Calculated properties

crystal & space group & system & theory & remark & result \\
\hline
amorphous Al$_2$O$_3$ with 7.2 OH per 100 Å² of surface & - & reaction O-H* + Mo(MeCp)(CO)2(NO) → O-Mo(CO)2(NO)* + MeCpH (Mo(MeCp)(CO)2(NO) = dicarbonyl(methylcyclopentadienyl)(nitrosyl)molybdenum) at a full inhibitor layer of (dimethylamino)trimethylsilane (bound by SiMe3(NMe2) + H* → SiC3H9* + C2H7N; 2.7 per nm²), 10 Pa gas pressure, 1.11 nm² cell & transition-state theory on rev-vdW-DF2//r2SCAN+rVV10 & not checked against measurements; from a constrained structure, not a true saddle; one patch of a glass that a learned potential made; the slab has a lower form; with estimated vibrations & Arrhenius activation energy of the reaction from the adsorbed state (250 °C) 2.47 eV; log10 of the rate constant of the reaction from the adsorbed state in s⁻¹ (250 °C) -12.1; log10 of the reaction probability per collision (250 °C) -25.0 \\
polar o-phase (Pca21) ZrO$_2$ (101) film with 6 layers of metal ions and vacuum on both sides & - & bulk polarization along c, pristine surfaces & one-shot HSE06 on r2SCAN+rVV10 orbitals and geometries & not checked against measurements & energy of the crystal that it was cut from relative to the bulk monoclinic (P21/c) phase 62.4 meV per cation \\
amorphous SiO$_2$ slab with an areal density of 4.1 OH per nm² & - & etch step (*O)SiF3 + H2O(g) → *OH + SiF3(OH)(g) (H2O breaking the last Si-O back bond; once the site has reacted with 2 HF), Si site, starting bonds (Å): F 1.57, F 1.57, F 1.57, O 1.59, cell 1.45 nm² & transition-state theory on RPBE//r2SCAN+rVV10 & r2SCAN+rVV10 missed its lab check on barriers; one patch of a glass that a learned potential made; one site of one small amorphous model; the surface is metastable, as it has a lower form & log10 of the rate of crossing the barrier in s⁻¹ (from the gas at 1 Torr, per free site, 250 °C) -10.5; log10 of the rate of crossing the barrier in s⁻¹ (from the gas at 1 Torr, per free site, 600 °C) -5.8; log10 of the rate constant of crossing the barrier in s⁻¹ (from the adsorbed state, 25 °C) -15.2; log10 of the rate constant of crossing the barrier in s⁻¹ (from the adsorbed state, 250 °C) -3.6; log10 of the rate constant of crossing the barrier in s⁻¹ (from the adsorbed state, 600 °C) 2.5 \\
H at an interstitial site in amorphous Ga-Zn oxide (Ga:Zn = 1:5 at. ratio) & - & 150-atom supercell, sample 4, E$_F$ at the CBM, referenced to ½H$_2$ & DFT-HSE06 & a learned potential made the glass; the activation energy is too high, to judge by measurements & lowest formation energy plus long-range migration barrier (charge +1) 0.32 eV \\
Pd(111) substrate with a pseudomorphic V coating & - & - & DFT-PBEsol & the same calculation in r2SCAN+rVV10 missed its lab check on wetting; the program warned about an electronic state & binding energy per atom of the first monolayer against free atoms (positive if bound) 5.66 eV \\
iridium silicide IrSi & Pnma & freestanding 0.59-nm-diameter nanowire oriented along the [001] direction, modeled as a periodic Ir$_6$Si$_6$ cell of 12 atoms & PBEsol on rescaled r2SCAN geometries & this method missed its lab check on elements' work functions; partly reconstructed from the ideal cut & work function 4.65 eV \\
excess Ru atom in non-crystalline Si$_3$N$_4$ & - & net charge +1, mean of the cells & r2SCAN+rVV10 on r2SCAN geometries & not checked against measurements; a learned potential made the glass; the guest binds to a flaw of the glass in some cells; a lower path may be missing & barrier to migrate 10 Å from its lowest site 3.81 eV \\
CH$_3$C(C)C(CH$_3$)CO* + O* -> CH$_2$C(C)C(CH$_3$)CO* + OH* on Ru (10-15) & - & - & optB88-vdW//rev-vdW-DF2 & the same calculation in rev-vdW-DF2 missed its lab check & activation barrier from the separately adsorbed reactants 1.18 eV \\
FeF(CO)$_3$⁻ + CO⁺ ion-pair channel of gas-phase FeF(CO)$_4$ under electron impact & - & - & r2SCAN-D4//ωB97X-D3(BJ) & not checked against measurements; the double hybrid and the other functionals disagree & thermochemical threshold energy at 0 K 12.14 eV \\
amorphous Al2SiO5 & - & one H2O molecule, at one cell's lowest site, centred 2.22 Å from the nearest atom of the undisturbed glass, closest contact H to O 1.71 Å & r2SCAN on r2SCAN+rVV10 geometries & not checked against measurements; a learned potential made the glass; for the intact gas, which may also react with the glass & solution energy (from the free gas, negative if bound) -1.00 eV \\
InGaZnO$_4$ in the amorphous phase & - & O atom (bonded to 1 In, 2 Ga and 1 Zn; 3.37 Å from the defect) at interstitial H (charge -1; as a hydroxyl; nearest metals Zn at 2.4 Å, In at 2.6 Å, In at 2.6 Å, Zn at 2.8 Å and In at 3.2 Å) & LAK on r2SCAN geometries & such values missed their lab check; a learned potential made the glass; it may ionize in a larger cell; metals trap two of the electrons, and in HSE06 such forms are almost never as stable as charge +1; includes a lasting rearrangement of the glass & quadrupole coupling C_Q of ¹⁷O 3.61 MHz \\
V_O + N near the interface of a-Al$_2$O$_3$ on bixbyite In$_2$O$_3$(001) & - & at a depth of 0.1 Å in amorphous Al$_2$O$_3$ from interface 1 & DFT-HSE06 & one site in one model & net spin moment (charge state +2) 1 μB; length of the N atom's shortest bond, to O (charge state +2) 1.303 Å; intrinsic atomic orbital (IAO) charge of the N atom (charge state +2) -0.38 e; largest Hirshfeld spin of one atom, on N (charge state +2) 0.51 μB \\
amorphous In-Ga oxide (In:Ga = 3:1) & - & 12 O atoms (those within 4 Å of the defect) at an O vacancy (charge 0; the missing O was bonded to 1 In and 2 Ga; nearest metals Ga at 1.5 Å, In at 1.9 Å, Ga at 2.4 Å, Ga at 2.7 Å and Ga at 3.5 Å) & DFT-r2SCAN & not checked against measurements; a learned potential made the glass & mean initial-state O 1s binding-energy shift (relative to the same atoms without the defect) 0.01 eV \\
parallel bilayer of MgCl2 on H-MoTe2 in AbA AbC stacking & - & stacking listed bottom to top, anions in uppercase, layers strained to a common in-plane lattice constant & rev-vdW-DF2 & not checked against measurements & electrostatic potential step (vacuum above minus below) 104.2 mV \\
TiN(111) slab capped by a complete O plane in place of the next N plane, with one O–H bond per three capping O atoms & - & F atom (bonded to Ti of the surface; one of 2 alike) of reacted SF6 (split into F4S (with no bond to the surface) and 2 × F (on Ti)), at a coverage of 1.08/nm² & r2SCAN on r2SCAN+rVV10 geometries & an idealized termination; other products may be lower & Bader charge of F (ground state) -0.66 e; Bader charge of F (with the core hole, counting its charge) 0.01 e; adsorbate's gain of Bader electrons with the core hole (which overstates the charge transfer) 0.45 \\
Mo & Im-3m & W migration by the vacancy mechanism, path: the lowest for long-range travel, on Mo's site, paired with a vacancy of Mo & DFT-r2SCAN & a rival form or path lies close; the same calculation in PBEsol missed its lab check & migration volume (positive if pressure raises the barrier) 0.1 Å³; slope of the migration barrier with tensile biaxial strain in the (110) plane (minimum over orientations) -44 meV/%; slope of the migration barrier with tensile biaxial strain in the (110) plane (maximum over orientations) 40 meV/%; slope of the migration barrier with tensile strain under uniaxial stress along [100] -1 meV/% \\